Relaxed structures from a DFT study of interstitial H in amorphous In-Mg oxide (In:Mg = 5:1)

They can include metastable forms and reference structures, such as a clean host or a free molecule. Learned potentials proposed many of the starting structures, and made any amorphous part.

A periodic cell (HIn50Mg10O85, charge -1), relaxed in r2SCAN:
146
Lattice="12.4123 0 0 0 12.4123 0 0 0 12.4123" pbc="T T T"
O 5.548 10.074 0.12
O 7.102 0.377 0.199
In 11.432 2.299 0.161
Mg 2.126 5.24 0.204
O 5.048 2.742 0.531
In 3.604 10.901 0.708
Mg 9.44 7.907 0.799
O 6.905 4.807 0.948
In 10.164 11.378 0.897
In 2.996 2.185 1.09
O 3.775 5.797 1.142
O 0.014 11.306 1.088
O 9.565 5.856 1.259
In 5.659 6.66 1.306
O 2.231 9.426 1.376
O 0.829 1.811 1.456
O 7.536 7.831 1.547
In 8.895 3.602 1.775
In 11.619 5.588 1.826
In 0.111 9.225 1.756
O 10.362 9.427 1.789
O 11.043 3.431 1.902
O 7.99 10.745 1.926
O 1.244 4.853 2.074
In 6.28 9.527 2.094
O 9.725 0.507 2.219
In 7.559 0.347 2.261
O 3.011 0.413 2.46
O 7.389 2.367 2.46
In 5.731 3.674 2.458
O 4.568 10.668 2.547
In 0.998 12.35 2.619
O 12.15 7.405 2.676
O 3.614 3.379 2.829
Mg 8.185 6.264 2.799
O 4.782 8.022 2.806
In 2.98 5.668 3.017
In 0.415 3.159 3.206
O 6.189 5.748 3.271
In 3.06 9.202 3.344
In 9.034 9.421 3.41
O 8.66 4.57 3.732
O 1.076 10.485 3.762
O 9.279 7.449 3.91
O 12.4 1.113 4.032
In 4.327 12.103 3.977
O 11.682 4.885 4.095
O 2.101 7.454 4.101
In 10.339 0.437 4.215
H 10.067 2.265 4.237
O 6.953 9.297 4.16
O 6.495 12.362 4.222
Mg 5.904 7.539 4.433
In 12.402 6.79 4.648
O 5.764 3.191 4.675
O 9.476 10.982 4.689
O 3.533 5.278 4.936
In 3.632 3.165 4.962
O 1.429 3.167 5.183
In 10.082 3.956 5.185
O 3.543 10.476 5.158
O 4.062 1.111 5.375
In 7.154 4.58 5.351
In 7.385 10.726 5.647
In 6.543 1.492 5.733
O 7.046 6.607 5.748
In 1.515 10.658 5.844
O 8.229 2.751 5.998
In 2.963 7.005 6.034
In 9.096 7.342 5.98
O 11.247 7.906 5.982
O 4.83 8 6.085
O 10.877 0.194 6.236
In 0.189 1.678 6.169
O 9.366 5.368 6.606
O 0.989 6.207 6.567
O 8.724 9.287 6.57
Mg 10.312 10.546 6.709
O 7.889 0.041 6.827
O 1.458 0.153 6.846
O 10.989 2.913 6.77
O 2.16 8.838 6.91
O 3.546 3.13 7.137
In 1.828 4.352 7.229
O 12.271 10.305 7.173
In 9.412 1.396 7.298
In 4.299 9.657 7.285
In 3.473 0.959 7.391
In 5.805 6.641 7.524
In 0.22 8.178 7.491
O 6.285 10.406 7.494
O 6.552 4.572 7.619
O 3.753 5.874 7.644
O 5.656 1.347 7.651
O 0.85 2.629 8.105
O 3.414 11.352 8.129
Mg 7.937 9.325 8.376
In 8.548 4.846 8.475
O 7.642 7.214 8.482
Mg 6.621 12.229 8.531
In 5.203 3.203 8.63
In 0.232 11.882 8.592
O 10.944 0.691 8.863
O 9.113 2.808 8.928
O 9.823 10.128 8.869
In 11.276 2.953 8.971
O 4.469 8.107 9.007
O 1.725 4.841 9.317
O 3.656 1.72 9.493
O 10.679 5.047 9.503
O 12.374 7.817 9.498
In 3.42 6.223 9.669
O 8.109 0.136 9.903
O 4.763 4.724 10.049
In 1.833 2.622 10.142
Mg 9.911 11.855 10.051
In 3.338 11.99 10.121
O 1.362 0.38 10.196
In 0.143 5.826 10.231
O 7.058 9.345 10.212
O 0.014 10.506 10.296
O 5.481 11.872 10.257
O 6.476 2.58 10.401
O 7.902 5.175 10.536
In 10.72 9.08 10.492
Mg 8.363 2.009 10.606
In 7.518 7.276 10.594
O 12.248 2.922 10.786
In 5.012 9.015 10.796
In 1.33 8.821 11.086
O 3.07 10.006 11.072
O 2.068 6.806 11.178
O 9.492 7.469 11.279
In 7.32 11.096 11.389
In 9.822 5.198 11.533
In 5.454 1.175 11.593
In 6.064 4.296 11.563
O 5.67 7.108 11.601
O 9.403 10.496 11.59
Mg 0.219 11.983 11.61
O 10.86 0.411 11.803
O 2.413 3.447 11.951
O 9.376 3.124 12.099
O 11.901 5.422 12.138
O 3.523 0.344 12.18
O 12.045 8.554 12.197

A periodic cell (HIn50Mg10O85, charge -1), relaxed in HSE06:
146
Lattice="12.4123 0 0 0 12.4123 0 0 0 12.4123" pbc="T T T"
O 5.534 10.046 0.126
O 7.059 0.327 0.236
In 11.441 2.297 0.155
Mg 2.158 5.231 0.197
O 5.034 2.737 0.528
In 3.611 10.877 0.7
Mg 9.408 7.897 0.811
O 6.873 4.811 0.928
In 10.18 11.372 0.902
In 2.993 2.177 1.099
O 0.017 11.298 1.105
O 3.766 5.833 1.159
O 9.563 5.845 1.259
In 5.662 6.661 1.319
O 2.23 9.45 1.42
O 0.827 1.812 1.469
O 7.524 7.83 1.57
In 0.113 9.207 1.725
In 8.904 3.618 1.767
In 11.626 5.585 1.804
O 10.361 9.415 1.781
O 11.043 3.433 1.883
O 7.978 10.737 1.955
O 1.24 4.845 2.069
In 6.273 9.536 2.111
O 9.717 0.463 2.24
In 7.564 0.345 2.275
O 7.4 2.375 2.414
In 5.736 3.667 2.443
O 3.002 0.439 2.49
O 4.565 10.686 2.545
In 1.005 12.345 2.631
O 12.164 7.392 2.662
O 3.632 3.385 2.821
Mg 8.186 6.27 2.817
O 4.801 8.041 2.819
In 2.967 5.655 3.016
In 0.402 3.152 3.2
O 6.197 5.736 3.267
In 3.068 9.211 3.36
In 9.031 9.437 3.405
O 8.669 4.569 3.735
O 1.09 10.514 3.798
O 9.265 7.474 3.913
O 12.384 1.109 4.028
In 4.324 12.107 3.983
O 11.682 4.878 4.094
O 2.115 7.453 4.098
In 10.343 0.429 4.225
H 10.026 2.247 4.248
O 6.96 9.318 4.181
O 6.491 12.387 4.226
Mg 5.922 7.558 4.441
In 0.01 6.776 4.632
O 5.766 3.182 4.669
O 9.48 10.977 4.7
O 3.511 5.267 4.926
In 3.631 3.16 4.952
O 1.426 3.146 5.165
In 10.082 3.97 5.194
O 3.551 10.479 5.161
In 7.146 4.577 5.325
O 4.047 1.113 5.377
In 6.546 1.5 5.739
O 7.054 6.592 5.742
In 7.406 10.73 5.664
In 1.528 10.664 5.858
O 8.22 2.768 6.001
In 2.976 6.999 6.027
In 9.107 7.347 5.972
O 11.271 7.868 5.972
O 4.837 7.999 6.098
O 10.875 0.194 6.241
In 0.191 1.673 6.161
O 9.378 5.384 6.618
O 1.016 6.194 6.551
O 8.742 9.28 6.588
Mg 10.319 10.551 6.722
O 7.889 0.058 6.829
O 10.988 2.903 6.755
O 1.45 0.152 6.864
O 2.161 8.833 6.897
O 3.537 3.136 7.126
In 1.822 4.342 7.222
O 12.277 10.301 7.178
In 9.419 1.403 7.281
In 4.311 9.655 7.296
In 3.473 0.96 7.387
In 5.815 6.631 7.511
In 0.23 8.175 7.471
O 6.293 10.414 7.491
O 5.652 1.363 7.646
O 6.55 4.57 7.625
O 3.779 5.886 7.638
O 0.835 2.642 8.098
O 3.442 11.359 8.13
Mg 7.928 9.331 8.383
In 8.541 4.83 8.458
O 7.604 7.232 8.487
Mg 6.615 12.245 8.537
In 5.188 3.207 8.626
In 0.219 11.884 8.597
O 10.94 0.691 8.863
O 9.121 2.809 8.909
O 9.813 10.13 8.892
In 11.278 2.952 8.966
O 4.441 8.118 9.028
O 1.721 4.846 9.303
O 3.627 1.721 9.467
O 10.694 5.035 9.504
O 12.381 7.812 9.473
In 3.417 6.216 9.649
O 8.102 0.149 9.924
In 1.824 2.612 10.143
O 4.752 4.718 10.051
Mg 9.902 11.864 10.057
In 3.345 11.992 10.123
O 1.367 0.362 10.197
In 0.147 5.828 10.22
O 7.047 9.351 10.224
O 0.008 10.505 10.283
O 5.48 11.9 10.267
O 6.464 2.579 10.412
O 7.916 5.181 10.514
In 10.712 9.094 10.505
Mg 8.358 2.034 10.581
In 7.52 7.278 10.586
O 12.246 2.905 10.778
In 5.009 8.991 10.811
In 1.331 8.815 11.024
O 3.063 9.998 11.073
O 2.074 6.804 11.153
O 9.48 7.484 11.288
In 7.313 11.098 11.384
In 6.061 4.297 11.549
In 9.822 5.198 11.518
In 5.462 1.17 11.62
O 5.696 7.105 11.612
O 9.399 10.517 11.601
Mg 0.223 11.964 11.612
O 10.881 0.409 11.826
O 2.403 3.429 11.954
O 9.381 3.133 12.092
O 11.88 5.444 12.119
O 3.529 0.322 12.191
O 12.074 8.574 12.167
